Calculated properties

HSE06 + SOC run on Sr₂MgSbAs (Cmc2₁) finished: Seebeck coefficient along a at zero doping and T = 600 K = -418 uV/K, thermopower S (undoped, b direction, 600 K) = -123 uV/K, thermopower S (undoped, b direction, 900 K) = 4 uV/K, c-axis Seebeck coefficient αc (undoped, T = 600 K) = -495 uV/K
HSE06 + SOC run on LiBeSb (P63mc) finished: S (undoped, 600 K) = -28 uV/K